DFT results

crystal, case, functional, remark, result
OH-terminated α-cristobalite SiO2(101) bearing 4.9 single Si–OH groups per square nanometer, "surface Si atom (bonded to 3 O, and to C of the adsorbate; 1.7 Å below the adsorbate-free surface's top heavy atom) beside reacted C2F4 (turned into C2HF4O (with OH from the slab, on Si)), at a coverage of 0.61/nm²", PBEsol ΔSCF on r2SCAN+rVV10 geometries, "its lab check passed, but had no case like this; other products may be lower", "core-level Si 2p3/2 binding energy (from the vacuum level of the adsorbate-free surface, calibrated to one measured line) 108.19 eV; core-level Si 2p3/2 binding-energy shift (relative to the substrate's own line) -0.21 eV"
bare Si(100) p(2×2) surface with tilted dimers, "surface Si atom (bonded to 3 Si, and to N of the adsorbate; 0.2 Å below the adsorbate-free surface's top heavy atom) beside intact adsorbed SiMe3(NMe2), at a coverage of 0.85/nm²", r2SCAN ΔSCF on r2SCAN+rVV10 geometries, "its lab check passed, but had no case like this", "core-level Si 2p3/2 binding energy (from the vacuum level of the adsorbate-free surface, calibrated to one measured line) 105.07 eV; core-level Si 2p3/2 binding-energy shift (relative to the substrate's own line) 0.82 eV; initial-state part of the Si 2p3/2 shift (relative to the substrate's own line) 0.74 eV; final-state (screening) part of the Si 2p3/2 shift (relative to the substrate's own line) 0.08 eV"
bare CoSi2(111) slab whose topmost trilayer is Si–Co–Si, "Si atom (in Cl2Si; bonded to 2 Cl, and to Co of the surface) of reacted SiCl4 (split into Cl2Si (on Co) and 2 × Cl (on Co and Si)), at a coverage of 0.91/nm²", RPBE ΔSCF on r2SCAN+rVV10 geometries, "its lab check passed, but had no case like this; other products may be lower", "core-level Si 2p3/2 binding energy (from the Fermi level, calibrated to one measured line) 101.09 eV; core-level Si 2p3/2 binding-energy shift (relative to the substrate's own line) 1.59 eV"
"bare NiSi(010), in the setting Pnma, whose b is the shortest axis", "surface Si atom (bonded to 4 Ni and Si, and to N of the adsorbate; level with the adsorbate-free surface's top heavy atom) beside intact adsorbed trisilylamine, coverage 0.89 per nm²", RPBE ΔSCF on r2SCAN+rVV10 geometries, "its lab check passed, but had no case like this; the thin slab distorts; the surface is metastable, as it has a lower form; partly dissociated, with a bond stretched by over 18%; at best metastable, as a reacted form is lower", "core-level Si 2p3/2 binding energy (from the Fermi level, calibrated to one measured line) 100.22 eV; core-level Si 2p3/2 binding-energy shift (relative to the substrate's own line) 0.54 eV"
bare β-Si3N4(0001), "surface Si atom (bonded to 3 N, and to C of the adsorbate; 0.2 Å below the adsorbate-free surface's top heavy atom; one of 3 alike) beside reacted InMe3 (split into In (on N) and 3 × CH3 (on Si)), coverage 0.67 per nm²", HSE06 ΔSCF on r2SCAN+rVV10 geometries, "its lab check passed, but had no case like this; the surface is metastable, as it has a lower form; other products may be lower", "core-level Si 2p3/2 binding energy (from the vacuum level of the adsorbate-free surface, calibrated to one measured line) 106.92 eV; core-level Si 2p3/2 binding-energy shift (relative to the substrate's own line) 0.11 eV"
clean C54 TiSi2(001) surface, "Si atom (bonded to 3 H and N; one of 2 alike) of intact adsorbed trisilylamine, at a coverage of 0.64/nm²", RPBE ΔSCF on r2SCAN+rVV10 geometries, "its lab check passed, but had no case like this; the thin slab distorts; the surface is metastable, as it has a lower form; at best metastable, as a reacted form is lower; a bond of the surface opens", "core-level Si 2p3/2 binding energy (from the Fermi level, calibrated to one measured line) 101.38 eV; core-level Si 2p3/2 binding-energy shift (relative to the substrate's own line) 2.30 eV"
"hydroxylated α-Al2O3(0001), with 15.3 bridging OH per nm²", "Si atom (in Cl2HSi; bonded to H and 2 Cl, and to O of the surface) of the adsorbed product of the step O-H* + SiHCl3 → O-SiHCl2* + HCl, coverage 0.73 per nm²", PBEsol ΔSCF on r2SCAN+rVV10 geometries, "its lab check passed, but had no case like this; the product may have lower forms", "core-level Si 2p3/2 binding energy (from the vacuum level of the adsorbate-free surface, calibrated to one measured line) 106.59 eV"